DD-RSH-CAM predicts that palladium in an interstitial position in zincblende gallium arsenide [No. 216] (remark: a lower state may be missing; a further charge may be stable; this method missed its lab check) has a single stable charge state of the dopant of 0.00 e.
DD-RSH-CAM gives a tungsten-on-molybdenum substitution in 3R-molybdenum disulphide [No. 160] (remark: a further charge may be stable) a single stable charge state of the dopant of 0.00 e.
r²SCAN with HSE06 band edges gives a titanium-on-silicon substitution in 4H-silicon carbide (on the 2a site with 4 C neighbours at a mean 1.88 Å) (remark: this method missed its lab check) a single stable charge state of the dopant of 0.00 e.
r²SCAN+rVV10 with HSE06 band edges predicts that S on Te's site in rhombohedral Sb2Te3 [R-3m] (on the 6c site with 3 Sb neighbours at a mean 3.00 Å) (remark: this method missed its lab check) has a single stable charge state of the dopant of 0.00 e.
r²SCAN+rVV10 with HSE06 band edges gives a silicon-on-germanium substitution in orthorhombic germanium selenide a single stable charge state of the dopant of 0.00 e.
HSE06 predicts that a titanium-on-germanium substitution in tetragonal ordered Ge0.25Si0.75 [No. 115] (an ordered alloy) (remark: this method missed its lab check) has a single stable charge state of the dopant of 0.00 e.
r²SCAN with HSE06 band edges predicts that a tin-on-germanium substitution in zincblende Ge0.5Si0.5 [No. 216] has a single stable charge state of the dopant of 0.00 e.
r²SCAN with HSE06 band edges gives lithium in an interstitial position in tetragonal hafnia (HfO2) [No. 137] (remark: the carriers may be the host's own; a lower state may be missing; a further charge may be stable) a single stable charge state of the dopant of 1 e.
DD-RSH-CAM predicts that a beryllium-on-tin substitution in alpha-tin monoxide (remark: this method missed its lab check) has a single stable charge state of the dopant of 0.00 e.
DD-RSH-CAM gives a barium-on-germanium substitution in rhombohedral germanium telluride (remark: this method missed its lab check) a single stable charge state of the dopant of 0.00 e.
DD-RSH-CAM gives a substitutional sulfur atom in tellurium-I (remark: this method missed its lab check) a single stable charge state of the dopant of 0.00 e.
DD-RSH-CAM predicts that a substitutional lead atom in germanium-I (remark: this method missed its lab check) has a single stable charge state of the dopant of 0.00 e.
r²SCAN with HSE06 band edges predicts that a germanium-on-silicon substitution in FeSi-type ruthenium monosilicide [No. 198] (remark: this method missed its lab check) has a single stable charge state of the dopant of 0.00 e.
HSE06 gives an arsenic-on-phosphorus substitution in zincblende gallium phosphide [No. 216] a single stable charge state of the dopant of 0.00 e.
r²SCAN with HSE06 band edges gives a lanthanum-on-indium substitution in w-indium nitride (remark: this method missed its lab check) a single stable charge state of the dopant of 0.00 e.
r²SCAN with HSE06 band edges predicts that a magnesium-on-zinc substitution in rhombohedral indium gallium zinc oxide (ZnInGaO4) [No. 160] has a single stable charge state of the dopant of 0.00 e.
r²SCAN with HSE06 band edges gives a silver-on-copper substitution in cuprite copper(I) oxide a single stable charge state of the dopant of 0.00 e.
DD-RSH-CAM gives a nickel-on-zinc substitution in zincblende zinc selenide [No. 216] (remark: this method missed its lab check) a single stable charge state of the dopant of 0.00 e.
r²SCAN+rVV10 with HSE06 band edges gives oxygen in an interstitial position in cubic ordered In0.75Al0.25As [No. 215] (an ordered alloy) (remark: a lower state may be missing) a single stable charge state of the dopant of 0.00 e.
r²SCAN with HSE06 band edges gives Er on Ga's site in CuAu-ordered GaAlAs2 [P-4m2] (an ordered alloy) a single stable charge state of the dopant of 0.00 e.
r²SCAN with HSE06 band edges predicts that In on B's site in cubic BAs [F-43m] has a single stable charge state of the dopant of 0.00 e.
r²SCAN+rVV10 with HSE06 band edges predicts that an iron-on-indium substitution in zincblende indium arsenide [No. 216] (remark: this method missed its lab check) has a single stable charge state of the dopant of 0.00 e.
r²SCAN with HSE06 band edges predicts that oxygen in an interstitial position in monoclinic boron carbide (B4C) [No. 8] (remark: a lower state may be missing; a further charge may be stable) has a single stable charge state of the dopant of 0.00 e.
r²SCAN+rVV10 with HSE06 band edges predicts that P on As's site in α-As2Te3 [C2/m] (on the 4i site with 3 Te neighbours at a mean 2.67 Å) (remark: this method missed its lab check) has a single stable charge state of the dopant of 0.00 e.
r²SCAN+rVV10 with HSE06 band edges predicts that an aluminum-on-indium substitution in indium antimonide-I (remark: this method missed its lab check) has a single stable charge state of the dopant of 0.00 e.
r²SCAN+rVV10 with HSE06 band edges predicts that a selenium-on-tellurium substitution in alpha-molybdenum ditelluride has a single stable charge state of the dopant of 0.00 e.
r²SCAN+rVV10 with HSE06 band edges predicts that an indium-on-gallium substitution in zincblende gallium antimonide [No. 216] has a single stable charge state of the dopant of 0.00 e.
HSE06 predicts that argon in an interstitial position in cubic indium phosphide [No. 216] (remark: a lower state may be missing; this method missed its lab check) has a single stable charge state of the dopant of 0.00 e.
HSE06 predicts that an aluminum-on-gallium substitution in wurtzite gallium nitride has a single stable charge state of the dopant of 0.00 e.
r²SCAN with HSE06 band edges predicts that a lead-on-strontium substitution in cubic perovskite STO (remark: a further charge may be stable) has a single stable charge state of the dopant of 0.00 e.
DD-RSH-CAM gives palladium in an interstitial position in diamond cubic silicon (remark: a lower state may be missing; a further charge may be stable; this method missed its lab check) a single stable charge state of the dopant of 0.00 e.
HSE06 gives a sulfur-on-selenium substitution in hexagonal cadmium selenide a single stable charge state of the dopant of 0.00 e.